First-principles data

Cu2Al3AsSe4 [I-4m2, no. 119] | r2SCAN with spin-orbit coupling | band gap with spin-orbit coupling in r2SCAN: 1.10 eV
Cs2TlTaS4 [Aem2, no. 39] | r2SCAN+rVV10 | energy above competing phases: 30 meV/atom
BeSiBN3 [Cc] | r²SCAN | net moment: 0.00 μB/atom
ZnThTa2O8 [P2, no. 3] | r²SCAN | net moment: 0.00 μB/atom
Np2Ni2Sn [P4/mbm, no. 127] | r²SCAN | energy of formation: -0.41 eV/atom
Be2Al2O5 [C2/c] | PBE | net moment: 0.00 μB/atom
MgCu4Sn-type GdMgNi4 | r²SCAN | shear modulus: 61 GPa | Young's modulus: 159 GPa
Lu2BiO4Cl [Cmcm] | PBE | volume: 16.0 Å³/atom
K2H2S3O11 [C2] | r2SCAN+rVV10 | density: 2.26 g/cm³ | energy above competing phases: 35 meV/atom | cohesive energy: 4.20 eV/atom
rock-salt LiBr [Fm-3m] | r2SCAN+rVV10 | density: 3.59 g/cm³ | energy above competing phases: -927 meV/atom | cohesive energy: 3.29 eV/atom; vs lab value: density 3.46 g/cm³ (theoretical density), cohesive energy 622.48 kJ/mol (298 K)
FeGa2Se4 [P-42m, no. 111] | r²SCAN | density: 5.00 g/cm³ | energy above competing phases: 3 meV/atom | cohesive energy: 3.54 eV/atom
MgV2O5 [Cmcm, no. 63] | r2SCAN+U+rVV10 | calculated least direct gap: 2.26 eV
WSb2O6 [Pc, no. 7] | r2SCAN+D4 | energy of formation: -1.87 eV/atom
K2SnBr6 [P-31m] | r2SCAN+rVV10 | net moment: 0.00 μB/atom
ordered Hf0.5Zr0.5N [R-3m, no. 166] | r²SCAN | volume: 11.8 Å³/atom
AgCdO2 [C2/m, no. 12] | r²SCAN | net moment: 0.00 μB/atom